Compound & Symmetry & Case & Method & Remark & Migration barrier for O by vacancies in all three directions [eV] \\
\hline
KPaO3 & Pm-3m & - & r2SCAN (on a learned potential's structures, which DFT didn't relax again where its forces were small, with any size correction from that potential's own relaxations) & - & 0.66 \\
Ba2GdCu3O7 & Pmmm & ion: O, by: vacancy, directions: 3 & r2SCAN+U (on a learned potential's structures, which DFT didn't relax again where its forces were small, with any size correction from that potential's own relaxations) & here with no correction for the supercell's size & 1.99 \\
Ag2NiGeO4 & P2/m & ion: O, by: vacancy, directions: 3 & r2SCAN+U (on a learned potential's structures, which DFT didn't relax again where its forces were small, with any size correction from that potential's own relaxations) & here with no correction for the supercell's size & 3.61 \\
InNbO3 & R-3 & - & r2SCAN+rVV10 (on a learned potential's structures, which DFT didn't relax again where its forces were small, with any size correction from that potential's own relaxations) & - & 2.58 \\